Calculated properties

Within r2SCAN, zinc substituting for silver (3-fold site) in monoclinic AgTeO$_3$ [No. 11] (25% Zn) is found to have a lattice parameter a of 5.351 Å, a lattice parameter b of 7.536 Å, a c of 6.929 Å, a mean distance between the dopant and its 3 nearest neighbours of 1.984 Å and a relative change in mean atomic volume of 0.110 %. Within r2SCAN, trigonal Al$_3$CuY$_2$ [No. 156] is found to have a lattice parameter a of 4.446 Å, a c of 7.229 Å, a D$_{calc}$ of 4.325 g cm⁻³, a ⟨d$_{NN}$⟩ of 2.732 Å and a minimum atomic pair distance r$_{min}$ of 2.594 Å. Within r2SCAN, vanadium substituting for aluminum in B2 AlNi [No. 221] (1 in 16) is found to have a lattice parameter a of 2.867 Å, a mean distance between the dopant and its 8 nearest neighbours of 2.462 Å and a relative change in mean atomic volume of 0.397 %. Within r2SCAN, molybdenum substituting for zinc in LN-type TiZnO$_3$ (1 in 8) is found to have a lattice parameter a of 5.103 Å, a c of 13.74 Å, a mean distance between the dopant and its 6 nearest neighbours of 2.104 Å and a relative change in mean atomic volume of 0.726 %.